DFT results

According to DFT (LDA), Al4NP2As (space group Pmm2, No. 25) (uniaxial [001] strain of +1%, laterally clamped) has a strain energy Es of 0.617 meV/atom and a uniaxial tensile stress (negative in compression) of 1.243 GPa.
At the PET-OMat-S (machine-learned potential) level, ordered Ba2Zn0.5Cd0.5 (space group Cmmm, No. 65) ((001) biaxial strain, ε = -1.5%) shows a strain energy Es of 1.941 meV/atom and an average in-plane normal stress (+ tensile, − compressive) of -0.470 GPa.
At the DFT (PBEsol) level, Al2Se5 (space group I4/m) (+1% uniaxial strain along [100]) shows a strain energy Es of 0.400 meV/atom and a uniaxial tensile stress (negative in compression) of 0.533 GPa.
According to WC, RbBrF6 (rubidium hexafluorobromate) (space group R-3m, No. 166) ((10-10) biaxial strain, ε = +1.5%) has a strain energy Es of 0.574 meV/atom and an average in-plane normal stress (+ tensile, − compressive) of 0.390 GPa.
According to DFT (LDA), CaIn2SnO6 (space group R3, No. 146) ((10-10) biaxial strain, ε = +1.5%) has a strain energy Es of 3.981 meV/atom and an average in-plane normal stress (+ tensile, − compressive) of 3.276 GPa.
At the MACE-MPA-0 (machine-learned potential) level, BaGaAlSe4 (space group P4/nbm, No. 125) (ε_biax = +1.5% in the (001) plane, all other strains zero) shows a strain energy Es of 2.273 meV/atom and an average in-plane normal stress (+ tensile, − compressive) of 0.767 GPa.
At the DFT (PBEsol) level, Si2CN4 (space group Aea2, No. 41) (shear strain of +2.25% between the [001] and [100] directions) shows a strain energy Es of 1.692 meV/atom and a shear stress of 1.805 GPa.
According to DFT (r2SCAN), Cd2SSe (space group P-4m2) (+4.5% biaxial strain in the (110) plane) has a strain energy Es of 13.07 meV/atom and an average in-plane normal stress (+ tensile, − compressive) of 1.699 GPa.
At the r2SCAN+D3(BJ) level, HfSSe (space group P3m1, No. 156) (ε_biax = +2% in the (0001) plane, all other strains zero) shows a strain energy Es of 9.432 meV/atom and an average in-plane normal stress (+ tensile, − compressive) of 3.051 GPa.
According to PET-OMAD-S (machine-learned potential), ZrO2 (space group Pca21) (+1.2% shear strain between [001] and [010]) has a strain energy Es of 0.412 meV/atom and a shear stress of 0.984 GPa.
At the DFT (r2SCAN) level, OsRuFe2P8 (space group C2/m) (+2% uniaxial strain along [001]) shows a strain energy Es of 7.805 meV/atom and a uniaxial tensile stress (negative in compression) of 8.949 GPa.
At the EAM (force field) level, L12 TiPt3 (space group Pm-3m, No. 221) (uniaxial strain ε = -1% along [111]) shows a strain energy Es of 0.884 meV/atom and a uniaxial tensile stress (negative in compression) of -1.863 GPa.
According to GFN1-xTB (tight binding), Ag7Sn (space group Fm-3m) (+1% biaxial strain in the (111) plane) has a strain energy Es of 2.079 meV/atom and an average in-plane normal stress (+ tensile, − compressive) of 1.757 GPa.
At the DFT (PBEsol) level, Ag2HgGeS3Te (space group Cm, No. 8) ((001) biaxial strain, ε = +1.5%) shows a strain energy Es of 1.462 meV/atom and an average in-plane normal stress (+ tensile, − compressive) of 0.635 GPa.
At the OFR2 level, tetragonal rutile tin dioxide ((100) biaxial strain, ε = +0.75%) shows a strain energy Es of 1.098 meV/atom and an average in-plane normal stress (+ tensile, − compressive) of 1.898 GPa.
At the DFT (r2SCAN) level, ordered InAs0.4Sb0.6 (space group Imm2, No. 44) (ε_biax = -4.5% in the (001) plane, all other strains zero) shows a strain energy Es of 49.25 meV/atom and an average in-plane normal stress (+ tensile, − compressive) of -5.990 GPa.
At the rigid-ion Morse (force field) level, orthorhombic calcium metagermanate perovskite ((100) biaxial strain, ε = -2.25%) shows a strain energy Es of 15.28 meV/atom and an average in-plane normal stress (+ tensile, − compressive) of -10.65 GPa.
At the r2SCAN+D4 level, NaSrAlH6 (space group F-43m, No. 216) (shear strain of +4.5% between the [001] and [110] directions) shows a strain energy Es of 1.922 meV/atom and a shear stress of 1.234 GPa.
At the GFN1-xTB (tight binding) level, GaAl6P4As3 (space group R3m) (-1% biaxial strain in the (11-20) plane) shows a strain energy Es of 1.829 meV/atom and an average in-plane normal stress (+ tensile, − compressive) of -1.364 GPa.
At the r2SCAN+D4 level, CaIn2O4 (calcium indate) (space group Cmcm, No. 63) ((100) biaxial strain, ε = +0.5%) shows a strain energy Es of 0.651 meV/atom and an average in-plane normal stress (+ tensile, − compressive) of 1.652 GPa.
At the DFT (PBEsol) level, Sc2InGaN4 (space group R3m) (+2.4% uniaxial strain along [0001]) shows a strain energy Es of 7.061 meV/atom and a uniaxial tensile stress (negative in compression) of 8.880 GPa.
According to r2SCAN+rVV10, ScSnSbTe4 (space group R3m, No. 160) (uniaxial strain ε = +1% along [0001]) has a strain energy Es of 0.414 meV/atom and a uniaxial tensile stress (negative in compression) of 0.414 GPa.
According to DFT (r2SCAN), orthorhombic LaYO3 (space group Pnma) (+2.4% biaxial strain in the (001) plane, other dimensions held) has a strain energy Es of 16.80 meV/atom and an average in-plane normal stress (+ tensile, − compressive) of 6.963 GPa.
According to r2SCAN+rVV10, SnGe3Se3Te (space group Pm, No. 6) ((001) biaxial strain, ε = -2.4%) has a strain energy Es of 8.143 meV/atom and an average in-plane normal stress (+ tensile, − compressive) of -2.172 GPa.
At the DFT (PBEsol) level, Ba3Sc4O9 (space group R-3, No. 148) (ε_biax = +4.5% in the (11-20) plane, all other strains zero) shows a strain energy Es of 50.72 meV/atom and an average in-plane normal stress (+ tensile, − compressive) of 11.53 GPa.
According to PET-OMAD-S (machine-learned potential), Ga6AlAsSb6 (space group Imm2, No. 44) (uniaxial strain ε = +0.5% along [100]) has a strain energy Es of 0.175 meV/atom and a uniaxial tensile stress (negative in compression) of 0.385 GPa.
According to DFT (PBEsol), Si4GeSn3 (space group R3m) (+2% biaxial strain in the (0001) plane) (remark: doubtful) has a strain energy Es of 7.407 meV/atom.
At the DFT (r2SCAN) level, half-Heusler TaFeSb ((111) biaxial strain, ε = +0.8%) shows a strain energy Es of 2.084 meV/atom and an average in-plane normal stress (+ tensile, − compressive) of 2.456 GPa.
According to GFN1-xTB (tight binding), 2H-tungsten diselenide ((0001) biaxial strain, ε = +0.75%) has a strain energy Es of 1.335 meV/atom and an average in-plane normal stress (+ tensile, − compressive) of 1.473 GPa.
According to LAK, YScAlN3 (space group P3m1) (+1.6% uniaxial strain along [1-100]) has a strain energy Es of 2.280 meV/atom and a uniaxial tensile stress (negative in compression) of 3.781 GPa.
According to DFT (PBEsol), GaAlBiSb (space group Cc, No. 9) (shear strain of +3% between the [001] and [010] directions) has a strain energy Es of 2.322 meV/atom and a shear stress of 0.837 GPa.
At the r2SCAN+D3(BJ) level, ZrSSe (space group P3m1, No. 156) ((0001) biaxial strain, ε = +3%) shows a strain energy Es of 19.14 meV/atom and an average in-plane normal stress (+ tensile, − compressive) of 4.105 GPa.